DFT results

cubic Hf3Ni3As4 [I-43d] / r²SCAN / quadrupole coupling size (Ni): 4.62 MHz / highest NQR line (Ni): 2.31 MHz / field gradient Vzz (As): -8.61 ×10²¹ V/m² / field gradient's asymmetry (As): 0.00 / quadrupole coupling size (As): 64.8 MHz / highest NQR line (As): 32.4 MHz
KInSiSe2S [C2/m] / r²SCAN+rVV10 / quadrupole coupling size (S): 19.0 MHz / highest NQR line (S): 10.3 MHz
trigonal LiCoS2 [P-3m1] / r²SCAN / quadrupole coupling size (Co): 20.8 MHz / highest NQR line (Co): 4.46 MHz / field gradient Vzz (S): -2.95 ×10²¹ V/m² / field gradient's asymmetry (S): 0.00 / quadrupole coupling size (S): 4.96 MHz / highest NQR line (S): 2.48 MHz
tetragonal Ni2PtGa [P4/mmm] / r²SCAN / quadrupole coupling size (Ga): 7.72 MHz / highest NQR line (Ga): 3.86 MHz
NbSbO4 [Pnna] / r²SCAN / quadrupole coupling size (Sb): 444 MHz / highest NQR line (Sb): 129 MHz
Rb2KYBr6 [P21/c] / r²SCAN+rVV10 / quadrupole coupling size (K): 0.815 MHz / highest NQR line (K): 0.414 MHz / field gradient Vzz (Y): 0.95 ×10²¹ V/m² / field gradient's asymmetry (Y): 0.42
monoclinic Ca2Ni2Sn3 [C2/m] / r²SCAN / quadrupole coupling size (Ni): 12.6 MHz / highest NQR line (Ni): 7.26 MHz
Rb2TeBr2Cl4 [I4/m] / r²SCAN+rVV10 / quadrupole coupling size (Cl): 31.4 MHz / highest NQR line (Cl): 15.7 MHz
Ti4ZnAl5 [P4/m] / r²SCAN / quadrupole coupling size (Zn): 9.16 MHz / highest NQR line (Zn): 2.75 MHz
rhombohedral Mg12RuIn6 [R-3] / r²SCAN / quadrupole coupling size (In): 138 MHz / highest NQR line (In): 21.3 MHz
tetragonal HfNbCu2Sn4 [P4mm] / r²SCAN / quadrupole coupling size (Nb): 41.8 MHz / highest NQR line (Nb): 6.96 MHz / field gradient Vzz (Cu): -0.37 ×10²¹ V/m² / field gradient's asymmetry (Cu): 0.43 / quadrupole coupling size (Cu): 1.99 MHz / highest NQR line (Cu): 1.02 MHz
CaSb2O4 [P42/mbc] / r²SCAN / quadrupole coupling size (Sb): 511 MHz / highest NQR line (Sb): 153 MHz
orthorhombic CaYPdZn [Amm2] / r²SCAN / quadrupole coupling size (Zn): 13.7 MHz / highest NQR line (Zn): 3.74 MHz
VCrIr6 [P-6m2] / r²SCAN / quadrupole coupling size (Cr): 2.96 MHz / highest NQR line (Cr): 1.48 MHz
monoclinic Mo2NiRh6 [C2/m] / r²SCAN / quadrupole coupling size (Ni): 8.38 MHz / highest NQR line (Ni): 4.43 MHz
rhombohedral Mo2N [R-3m] / r²SCAN / quadrupole coupling size (N): 0.231 MHz / highest NQR line (N): 0.173 MHz